Calculated properties

Formula  Symmetry  Theory  Remark  Result
MoTaTiW  P4mm, No. 99  PBEsol  -  density of states within about 0.2 eV of the Fermi level 1.210 states/eV per atom; mean Fermi velocity 4.666 10⁵ m/s; shear modulus (Hill average) 47.34 GPa; Young's modulus (Hill average) 132.5 GPa; elastic constant C11 311.2 GPa; elastic constant C12 174.7 GPa
Li2Sr2PAs  P-6m2  LDA  -  theoretical smallest direct gap 1.289 eV
CGeTiZr  P-6m2, No. 187  PBEsol  -  density of states within about 0.2 eV of the Fermi level 0.369 states/eV per atom; shear modulus (Hill average) 102.6 GPa; Young's modulus (Hill average) 253.3 GPa; elastic constant C11 280.0 GPa; elastic constant C12 80.61 GPa; elastic constant C13 107.7 GPa
AgAu6Pd  I4/mmm, No. 139  SCAN  doubtful  density of states within about 0.2 eV of the Fermi level 0.327 states/eV per atom